Simulation summary

formula & case & functional & result \\
\hline
alpha-aluminium oxide & defect pair of N on the O site and N on the O site, spin-1/2 center with charge +1 and roughly C1 symmetry & HSE06 hybrid DFT & net spin on all the Al atoms 0.08 electrons; net spin on all the N atoms 0.81 electrons; net spin on all the O atoms 0.11 electrons \\
AlN (aluminium nitride) & Cl on the N site, q = +1, S = 1/2, approximate Cs symmetry & r²SCAN on HSE06 geometries & net spin on all the Al atoms 0.63 electrons; net spin on all the Cl atoms 0.00 electrons; net spin on all the N atoms 0.37 electrons \\